Computed values

Within HSE06 hybrid DFT, a-ZrO2/a-Al2O3 interface with a nearby oxygen vacancy (d = 0.1 Å from interface 1 into a-Al2O3, first shell 2 Al / 1 Zr) (remark: one site in one model; one charge is only metastable; the glass itself may hold the carrier; this method missed its lab check) is found to have a vertical transition level relative to the a-ZrO2 valence band maximum, q = -2 → -1 of 4.38 eV, an E(q = -1, geometry of q = -2) − E(q = -1, relaxed geometry) of 0.82 eV and a mass-weighted distortion ΔQ (-1/-2) of 2.7 amu^½ Å.